Computed values

| Crystal | System | Functional | Remark | Outward dipole moment of the cell with the products adsorbed, relative to the unreacted surface [e Å] |
|---|---|---|---|---|
| Si$_{0.5}$Ge$_{0.5}$(100)-2×1 with one H saturating the dangling bond of each dimer atom | etch step F2(g) → F (on a further Ge and a further Si) + F (on the site's own Si), with the surface's Ge-Si parted (the first reaction of F2 near the Si-Ge dimer bond of (*GeH)(*Si)2SiH), at a site with one Si that starts bonded to H at 1.49, Si at 2.35, Si at 2.36 and Ge at 2.46 Å, 1.22 nm² cell | r2SCAN+rVV10 | one random arrangement of the alloy | -0.15 |